Simulation summary

We ran r2SCAN+D3(BJ) on an isolated sheet of ReWTe4 (P-1) (1 layer) and found that its cleavage energy Ecl is 0.42 J m-2. When a (11-20)-oriented ZnMn2C surface (R3m) (8.4 Å film) is calculated with LDA, the calculated band-gap energy is 0.00 eV.